Computed values

Within r2SCAN + spin-orbit coupling, rhombohedral Bi3SbTe6 (space group R-3m) (remark: The undoped crystal's own electrons and holes change the coefficient by 10 μV/K or more up to 10¹⁹ per cm³ at 300 K, up to 10²⁰ at 600 K and up to 10²⁰ at 900 K, and the second set's often at heavier doping and lower temperature too. Those values hang on the gap, and on giving electrons and holes the same relaxation time. r2SCAN usually makes a gap too narrow. HSE06 gives these bands a gap of 0.12 eV) is found to have a thermopower of the undoped material at 300 K assuming DOS-proportional scattering of -35 μV/K. antifluorite Mg2Pb was studied in HSE06 + spin-orbit coupling, where its thermopower of the undoped material at 300 K assuming DOS-proportional scattering equals 21 μV/K, its thermopower of the undoped material at 600 K assuming DOS-proportional scattering equals 28 μV/K and its thermopower of the undoped material at 900 K assuming DOS-proportional scattering equals 22 μV/K. rhombohedral In7Te10 (space group R32) was studied in r2SCAN + spin-orbit coupling (remark: The undoped crystal's own electrons and holes change the coefficient by 10 μV/K or more up to 10¹⁸ per cm³ at 900 K, and the second set's often at heavier doping and lower temperature too. Those values hang on the gap, and on giving electrons and holes the same relaxation time. r2SCAN usually makes a gap too narrow. In the DFT code and without spin-orbit coupling, HSE06 gives these bands a gap of 1.72 eV), where its thermopower of the undoped material at 600 K assuming DOS-proportional scattering equals -401 μV/K and its thermopower of the undoped material at 900 K assuming DOS-proportional scattering equals -160 μV/K. rhombohedral CsGa7 (space group R-3m) was studied in r2SCAN + spin-orbit coupling (remark: The undoped crystal's own electrons and holes change the coefficient by 10 μV/K or more up to 10²⁰ per cm³ at 300 K, up to 10²⁰ at 600 K and up to 10²⁰ at 900 K, and the second set's often at heavier doping and lower temperature too. Those values, of which some even have their sign reversed, hang on the overlap, and on giving electrons and holes the same relaxation time. r2SCAN can close a real gap. HSE06 gives these bands no gap), where its thermopower of the undoped material at 300 K assuming DOS-proportional scattering equals 38 μV/K. cubic TaMnFeGe (space group F-43m) was studied in HSE06 + spin-orbit coupling, where its thermopower of the undoped material at 600 K assuming DOS-proportional scattering equals -520 μV/K and its thermopower of the undoped material at 900 K assuming DOS-proportional scattering equals -476 μV/K. Within r2SCAN + spin-orbit coupling, Sr3P14 (space group P21/c) is found to have a thermopower of the undoped material at 900 K assuming DOS-proportional scattering of -800 μV/K. Within HSE06 + spin-orbit coupling, monoclinic Ba3Ga2Sb4 (space group C2/m) is found to have a thermopower of the undoped material at 300 K assuming DOS-proportional scattering of -8 μV/K. Within r2SCAN + spin-orbit coupling, gamma-GaSe is found to have a thermopower of the undoped material at 600 K assuming DOS-proportional scattering of -146 μV/K. Within r2SCAN + spin-orbit coupling, rhombohedral PbSnTe2 (space group R3m) (remark: The undoped crystal's own electrons and holes change the coefficient by 10 μV/K or more up to 10¹⁹ per cm³ at 300 K, up to 10²⁰ at 600 K and up to 10²⁰ at 900 K, and the second set's often at heavier doping and lower temperature too. Those values, of which some even have their sign reversed, hang on the gap, and on giving electrons and holes the same relaxation time. r2SCAN usually makes a gap too narrow. HSE06 gives these bands a gap of 0.16 eV) is found to have a thermopower of the undoped material at 600 K assuming DOS-proportional scattering of 0 μV/K. W2MoTe4Se2 (space group P3m1) was studied in r2SCAN + spin-orbit coupling (remark: The undoped crystal's own electrons and holes change the coefficient by 10 μV/K or more up to 10¹⁸ per cm³ at 300 K, up to 10¹⁹ at 600 K and up to 10²⁰ at 900 K, and the second set's often at heavier doping and lower temperature too. Those values, of which some even have their sign reversed, hang on the gap, and on giving electrons and holes the same relaxation time. r2SCAN usually makes a gap too narrow. HSE06 gives these bands a gap of 0.38 eV), where its thermopower of the undoped material at 300 K assuming DOS-proportional scattering equals -10 μV/K. Within r2SCAN + spin-orbit coupling, tetragonal Mg2Rh5GeB2 (space group P4/mbm) (remark: The undoped crystal's own electrons and holes change the coefficient by 10 μV/K or more up to 10²⁰ per cm³ at 300 K, up to 10²¹ at 600 K and up to 10²¹ at 900 K, and the second set's often at heavier doping and lower temperature too. Those values hang on the overlap, and on giving electrons and holes the same relaxation time. r2SCAN can close a real gap) is found to have a thermopower of the undoped material at 300 K assuming DOS-proportional scattering of 13 μV/K. Within HSE06 + spin-orbit coupling, orthorhombic K2PtTe2 (space group Immm) is found to have a thermopower of the undoped material at 600 K assuming DOS-proportional scattering of -266 μV/K and a thermopower of the undoped material at 900 K assuming DOS-proportional scattering of -351 μV/K. orthorhombic MgP2 (space group Cmce) was studied in HSE06 + spin-orbit coupling, where its thermopower of the undoped material at 600 K assuming DOS-proportional scattering equals -1029 μV/K. monoclinic BiInO4 (space group P2/c) was studied in HSE06 + spin-orbit coupling, where its thermopower of the undoped material at 900 K assuming DOS-proportional scattering equals -542 μV/K. half-Heusler TiIrSb was studied in HSE06 + spin-orbit coupling, where its thermopower of the undoped material at 900 K assuming DOS-proportional scattering equals 457 μV/K. hexagonal SrIn2 (space group P63/mmc) was studied in r2SCAN + spin-orbit coupling (remark: The undoped crystal's own electrons and holes change the coefficient by 10 μV/K or more up to 10²⁰ per cm³ at 300 K, up to 10²⁰ at 600 K and up to 10²⁰ at 900 K, and the second set's often at heavier doping and lower temperature too. Those values, of which some even have their sign reversed, hang on the overlap, and on giving electrons and holes the same relaxation time. r2SCAN can close a real gap. HSE06 gives these bands no gap), where its thermopower of the undoped material at 600 K assuming DOS-proportional scattering equals 4 μV/K and its thermopower of the undoped material at 900 K assuming DOS-proportional scattering equals 3 μV/K. BiTe (space group P-3m1) was studied in HSE06 + spin-orbit coupling, where its thermopower of the undoped material at 300 K assuming DOS-proportional scattering equals 18 μV/K. hexagonal InS (space group P63/mmc) was studied in r2SCAN + spin-orbit coupling, where its thermopower of the undoped material at 600 K assuming DOS-proportional scattering equals -1027 μV/K. TiPtSi (space group F-43m) was studied in HSE06 + spin-orbit coupling, where its thermopower of the undoped material at 900 K assuming DOS-proportional scattering equals -533 μV/K. orthorhombic La2ZrS5 (space group Pnma) was studied in r2SCAN + spin-orbit coupling, where its thermopower of the undoped material at 600 K assuming DOS-proportional scattering equals 308 μV/K. cinnabar HgTe was studied in r2SCAN + spin-orbit coupling (remark: The undoped crystal's own electrons and holes change the coefficient by 10 μV/K or more up to 10¹⁸ per cm³ at 600 K and up to 10¹⁹ at 900 K, and the second set's often at heavier doping and lower temperature too. Those values, of which some even have their sign reversed, hang on the gap, and on giving electrons and holes the same relaxation time. r2SCAN usually makes a gap too narrow. HSE06 gives these bands a gap of 0.89 eV), where its thermopower of the undoped material at 300 K assuming DOS-proportional scattering equals -1049 μV/K. rhombohedral PtSe2 (space group R-3m) was studied in r2SCAN + spin-orbit coupling (remark: The undoped crystal's own electrons and holes change the coefficient by 10 μV/K or more up to 10¹⁹ per cm³ at 300 K, up to 10²⁰ at 600 K and up to 10²⁰ at 900 K, and the second set's often at heavier doping and lower temperature too. Those values, of which some even have their sign reversed, hang on the gap, and on giving electrons and holes the same relaxation time. r2SCAN usually makes a gap too narrow. HSE06 gives these bands a gap of 0.46 eV), where its thermopower of the undoped material at 900 K assuming DOS-proportional scattering equals -4 μV/K. Within HSE06 + spin-orbit coupling, tetragonal Sr2BiGaO6 (space group I4/m) is found to have a thermopower of the undoped material at 900 K assuming DOS-proportional scattering of -966 μV/K. Within r2SCAN + spin-orbit coupling, cubic Ca3AsBr3 (space group Pm-3m) is found to have a thermopower of the undoped material at 900 K assuming DOS-proportional scattering of 104 μV/K. monoclinic BaAsS2 (space group P21/c) was studied in HSE06 + spin-orbit coupling, where its thermopower of the undoped material at 900 K assuming DOS-proportional scattering equals -790 μV/K. tetragonal Ti2Pt2InSb (space group I-42d) was studied in HSE06 + spin-orbit coupling, where its thermopower of the undoped material at 600 K assuming DOS-proportional scattering equals -68 μV/K and its thermopower of the undoped material at 900 K assuming DOS-proportional scattering equals -62 μV/K. Within HSE06 + spin-orbit coupling, monoclinic AlAsS3 (space group C2/m) is found to have a thermopower of the undoped material at 900 K assuming DOS-proportional scattering of -978 μV/K. tetragonal ThPSe (space group P4/nmm) was studied in r2SCAN + spin-orbit coupling (remark: The undoped crystal's own electrons and holes change the coefficient by 10 μV/K or more up to 10²¹ per cm³ at 300 K, up to 10²¹ at 600 K and up to 10²¹ at 900 K, and the second set's often at heavier doping and lower temperature too. Those values hang on the overlap, and on giving electrons and holes the same relaxation time. r2SCAN can close a real gap), where its thermopower of the undoped material at 300 K assuming DOS-proportional scattering equals 2 μV/K. orthorhombic Sc2S3 (space group Fddd) was studied in r2SCAN + spin-orbit coupling, where its thermopower of the undoped material at 600 K assuming DOS-proportional scattering equals -284 μV/K. trigonal Ca3TeS2 (space group P-3m1) was studied in r2SCAN + spin-orbit coupling, where its thermopower of the undoped material at 600 K assuming DOS-proportional scattering equals -2 μV/K. Within r2SCAN + spin-orbit coupling, orthorhombic PbCN2 (space group Pnma) is found to have a thermopower of the undoped material at 900 K assuming DOS-proportional scattering of -920 μV/K. Within HSE06 + spin-orbit coupling, α-TiNI (space group Pmmn) is found to have a thermopower of the undoped material at 900 K assuming DOS-proportional scattering of 13 μV/K.